With ωB97M-V/SMD//B3LYP-D4 with no outer waters, we obtain for [Rh(NH3)3(H2O)3]³⁺ in aqueous solution (octahedral, singlet) a Wiberg bond order from Rh to ammonia of 0.52, a lowest Wiberg bond order from Rh to water of 0.27 and a highest Wiberg bond order from Rh to water of 0.28.